DFT results

Compound; Symmetry; Theory; DMC correction to E_coh [eV per atom]
rocksalt burnt lime; -; diffusion Monte Carlo on cohesion (with LDA's fixed nodes, against r2SCAN+rVV10); -0.29
LiScSi2O6; No. 15; diffusion Monte Carlo on cohesion (with LDA's fixed nodes, against r2SCAN); 0.07
CaMgTe2; R-3m; diffusion Monte Carlo on cohesion (with LDA's fixed nodes, against r2SCAN); 0.02
magnesium scandium sulfide; No. 227; diffusion Monte Carlo on cohesion (with LDA's fixed nodes, against r2SCAN); -0.09
Sr2H2ICl; No. 99; diffusion Monte Carlo on cohesion (with LDA's fixed nodes, against r2SCAN); 0.02
gamma-disodium tetrafluoroberyllate; -; diffusion Monte Carlo on cohesion (with LDA's fixed nodes, against r2SCAN+rVV10); -0.07
dehydroxylated pyrophyllite (Al2Si4O11); -; diffusion Monte Carlo on cohesion (with LDA's fixed nodes, against r2SCAN+rVV10); -0.02
trimagnesium dinitride; No. 206; diffusion Monte Carlo on cohesion (with LDA's fixed nodes, against r2SCAN); -0.10
dirubidium disulfide; No. 189; diffusion Monte Carlo on cohesion (with LDA's fixed nodes, against r2SCAN); 0.04
Mg2TeO5; No. 63; diffusion Monte Carlo on cohesion (with LDA's fixed nodes, against r2SCAN); -0.18
Sr3Al3N5; No. 2; diffusion Monte Carlo on cohesion (with LDA's fixed nodes, against r2SCAN); -0.07
magnesium orthotellurate; No. 148; diffusion Monte Carlo on cohesion (with LDA's fixed nodes, against r2SCAN); -0.18
ZrSe2S; P21/m; diffusion Monte Carlo on cohesion (with LDA's fixed nodes, against r2SCAN+rVV10); -0.08
C3H6ON2; No. 88; diffusion Monte Carlo on cohesion (with LDA's fixed nodes, against r2SCAN+rVV10); 0.00
MgZr4O9; No. 12; diffusion Monte Carlo on cohesion (with LDA's fixed nodes, against r2SCAN); 0.10
Al2SiS; I-42d; diffusion Monte Carlo on cohesion (with LDA's fixed nodes, against r2SCAN+rVV10); -0.14